Task: estimate the DFT (r2SCAN) result for a V_O–2F complex near the o-Hf₀.₅Zr₀.₅O₂(100)/a-SiO₂ interface (in orthorhombic Hf₀.₅Zr₀.₅O₂, 0.7 Å from interface 1) (remark: one site in one model; a lower state of another sort isn't counted; not checked against measurements).
Answer: binding energy (positive if bound) relative to 2 separate atoms of interstitial F 3.5 Å into the orthorhombic Hf0.5Zr0.5O2 (Fermi level at the VBM of orthorhombic Hf0.5Zr0.5O2) 3.00 eV and binding energy (positive if bound) relative to 2 separate atoms of interstitial F 3.5 Å into the orthorhombic Hf0.5Zr0.5O2 (Fermi level at mid-gap of orthorhombic Hf0.5Zr0.5O2) 3.00 eV